Computed values

With GGA-PBEsol, we obtain for Cu1 Ir1 O4 in Cmmm, orthorhombic (remark: doubtful) an E_f of -0.68 eV atom⁻¹.

Calculations on Ba3 Ga2 O6 in I4/mmm, tetragonal with GGA-PBEsol yield an E_f of -2.43 eV atom⁻¹.

Calculations on C₁₂H₁₆Cl₂AuN₄O₂ in P-1, triclinic with optPBE-vdW (remark: doubtful: it includes the strain energy of another functional's geometry) yield an E_f of -0.20 eV atom⁻¹.

Calculations on CdZn7Te8 in R3m with GGA-PBEsol yield an E_f of -0.39 eV atom⁻¹.

Calculations on Co2 Pd1 Sn4 in C2/m, monoclinic with MACE-MPA-0 (machine-learned potential) yield an E_f of -0.22 eV atom⁻¹.

With r²SCAN, we obtain for Ta3Nb4 in I4/mmm an E_f of 0.00 eV atom⁻¹.

With r²SCAN, we obtain for Pb2Sn2STe3 in Pmmm an E_f of -0.37 eV atom⁻¹.

With MACE-MPA-0 (machine-learned potential), we obtain for Zn6SnS3Se4 in Cm an E_f of -0.56 eV atom⁻¹.